According to DFT (r2SCAN), Zr2GaSrN4 (space group #63) has a real part of the dielectric function at 633 nm of 8.6 and an imaginary dielectric function ε$_2$(633 nm) of 2.2.
According to r2SCAN+rVV10, RbSnBrCl$_2$ (space group P2$_1$/m) has an energy spacing of the two uppermost valence bands of 0.00 eV.
At the r2SCAN + SOC level, BaTi(PO$_4$)$_2$ (space group P$\bar{3}$m1) shows a valence-band spin-splitting energy of 0.00 meV, a linear spin-splitting coefficient for holes of 0.00 eV Å, a spin splitting Δ$_{CB}$ of 0.00 meV and a spin-splitting parameter α of the conduction band of 0.00 eV Å.
According to DFT (r2SCAN), Ti$_2$Cu (space group I4/mmm) has a modulus of rigidity of 60.5 GPa, a modulus of elasticity of 158 GPa, a Poisson's ratio of 0.30, a D$_{calc}$ of 5.80 g/cm³, a bulk modulus B of 134 GPa and a universal anisotropy factor A$_U$ of 0.96.
According to DFT (r2SCAN), Sc3C2 (space group R-3c) has a mean Sc Bader volume of 11.4 Å^3 and a mean C Bader volume of 21.0 Å^3.
At the r2SCAN+rVV10 level, BaPtAuBiSb (space group P2$_1$/m) shows a density of states at the Fermi level with spin-orbit coupling of 0.27 per eV per atom.
According to DFT (r2SCAN), La2NiPd4Ga3 (space group P-4m2) has an imaginary part of the dielectric constant due to interband transitions at 3 eV of 8.6 and an imaginary part of the dielectric constant due to interband transitions at 5 eV of 6.2.
At the DFT (r2SCAN) level, ScTi$_3$Rh$_4$ (space group P4/mmm) shows a small-sphere absorption in water over the 400–700 nm range of 12 μm²/μm³ and a small-sphere absorption in water over the 700–1350 nm range of 6.0 μm²/μm³.
According to r2SCAN+rVV10, CsTl$_2$SbBr$_6$ (space group R3) has a Sb quadrupolar coupling magnitude of 5.49 MHz and a highest nuclear quadrupole resonance frequency of antimony of 1.65 MHz.
According to r2SCAN+rVV10 shifted to the HSE06 gap, C$_2$H$_6$N$_4$S (space group P$\bar{1}$) has a long-wavelength limit of the optical refractive index n$_∞$ of 1.73, a high-frequency dielectric constant of 2.99, a real part of the complex refractive index at 589 nm of 1.76, a birefringence in the long-wavelength limit of 0.173, a birefringence Δn at 589 nm of 0.195 and an Abbe number (ν$_d$) of 32.
At the DFT (r2SCAN) level, Rb$_2$PbPdF$_6$ (space group Fm$\bar{3}$m) shows a CBM effective mass of 13.00 m₀.
According to r2SCAN+rVV10, AlAsS$_4$ (space group P222) has a ΔE$_{hull}$ of 106 meV per atom, a cohesion energy of 3.68 eV atom⁻¹ and a D$_{calc}$ of 2.49 g/cm³.
At the DFT (r2SCAN) level, TaVGaC (space group P$\bar{6}$m2) shows a d$_{NN}$(V–C) of 2.03 Å, a d$_{NN}$(Ta–C) of 2.17 Å, a d$_{NN}$(V–Ga) of 2.70 Å and a d$_{NN}$(Ta–Ga) of 2.81 Å.
At the DFT (r2SCAN) level, Pt$_3$In$_2$Bi (space group Cmcm) shows a Bi quadrupolar coupling magnitude of 35.5 MHz and a highest nuclear quadrupole resonance frequency of bismuth of 5.41 MHz.
At the r2SCAN+rVV10 level, Tl$_2$LaCeSe$_4$ (space group P2/m) shows an opposite-spin valence band edge below the VBM of 0.59 eV and a CBM offset between the two spin channels of 0.40 eV.
At the DFT (r2SCAN) level, CuAl$_8$ (space group I4/mmm) shows a second-order elastic constant C$_{11}$ of 168 GPa, a second-order elastic constant C$_{12}$ of 54.0 GPa, a second-order elastic constant C$_{13}$ of 76.0 GPa, a second-order elastic constant C$_{33}$ of 147 GPa, a second-order elastic constant C$_{44}$ of 56.8 GPa and a second-order elastic constant C$_{66}$ of 49.1 GPa.
According to r2SCAN+rVV10, Rb$_6$GeBr$_8$ (space group R$\bar{3}$) has a centroid of the occupied Br 4p PDOS (E$_{VBM}$ = 0) of -1.33 eV.
At the DFT (r2SCAN) level, BaCa$_2$LaIn$_4$ (space group R$\bar{3}$m) shows a second-order elastic constant C$_{11}$ of 73.9 GPa, a second-order elastic constant C$_{12}$ of 21.6 GPa, a second-order elastic constant C$_{13}$ of 19.2 GPa, a second-order elastic constant C$_{33}$ of 60.7 GPa, a second-order elastic constant C$_{44}$ of 17.5 GPa and a second-order elastic constant C$_{14}$ of -11.8 GPa.
According to DFT (r2SCAN), Ti6PdBi (space group Pm-3) has an E$_{form}$ of -0.25 eV atom⁻¹.
At the DFT (r2SCAN) level, Mg$_3$Ni$_{20}$P$_6$ (space group Fm$\bar{3}$m) (remark: metallic, and in good metals electrons carry most of the heat) shows a K/G of 2.60, a longitudinal acoustic velocity of 6.32 km s⁻¹, a S-wave velocity V$_S$ of 3.19 km s⁻¹, a Debye sound velocity v$_D$ of 3.57 km s⁻¹, a T$_D$ of 472 K and a κ$_{min}$ of 1.4 W/m·K.
At the r2SCAN+U+rVV10 level, RbMnICl$_6$ (space group Cm) shows an effective mass of holes at 13° to the ab-plane normal of 3.1 m₀, a m$_h$* along b of 3.2 m₀ and a hole effective mass at 13° from the a axis of 5.2 m₀.
According to DFT (r2SCAN), SrMg$_2$In$_9$ (space group P4/mmm) has an unscreened plasma energy of the conduction electrons of 6.55 eV, a minimum unscreened plasma energy over polarizations of 5.70 eV, an energy of the lowest plasmon mode of 11.28 eV, a plasmonic figure of merit −ε′/ε″ at 633 nm of 2.1, a fraction of incident sunlight absorbed by an opaque specimen of 14 % and a luminous transmittance T$_{lum}$ for a 10 nm thin film of 18 %.
According to DFT (r2SCAN), BaAg3In3 (space group Pmmn) has a small-sphere absorption in water over the 400–700 nm range of 18 μm²/μm³ and a small-sphere absorption in water over the 700–1350 nm range of 4.0 μm²/μm³.
At the DFT (r2SCAN) level, Cu$_6$Au$_5$In (space group Cmmm) shows an indium 5p occupation number per atom of 2.7 and an occupied In 5p band centre relative to E$_F$ of -4.10 eV.